Simulation summary

Compound & Case & Theory & Remark & Potential energy gain after 22.1 fs [eV] & Potential energy gain after 29.5 fs [eV] & Potential energy gain after 70.1 fs [eV] & Potential energy gain after 488.4 fs [eV] \\
\hline
adsorbate-free buckled-dimer Si(100)-p(2×2) surface & one impact of a neutral 25 eV C atom, 0° off normal, aimed 0.1 Å from the uppermost Si, initial line of flight 0.10 Å from top Si and 1.82 Å from Si at depth 1.4 Å, T$_{sub}$ = 0 K, depth w.r.t. the uppermost host atom (+ below, − above) & r2SCAN molecular dynamics & one trajectory, not a mean & 0.86 & 1.71 & 10.55 & 9.54 \\